Computed values

Q: What does r²SCAN give for SrTcN3 in #15?
A: The ΔH_f is -0.54 eV per atom.

Task: estimate the HSE result for potassium neodymium tungstate (KNdW2O8) in #12.
Answer: ΔH_f -2.56 eV per atom

Task: estimate the r²SCAN result for Y3HfAs4 in #65.
Answer: ΔH_f -1.64 eV per atom

Task: estimate the r²SCAN+rVV10 result for K2In2Te3 in #12.
Answer: ΔH_f -0.88 eV per atom

Q: What does r²SCAN give for GdRuO4 in #15?
A: The ΔH_f is -2.20 eV per atom.

Q: What does r²SCAN give for DyScSb in #129?
A: The ΔH_f is -1.00 eV per atom.

Q: What does r²SCANh give for cesium pentatitanate (Cs2Ti5O11) in #12?
A: The ΔH_f is -3.17 eV per atom.

Q: What does r²SCAN give for Rb2Zn5As4 in #63?
A: The ΔH_f is -0.44 eV per atom.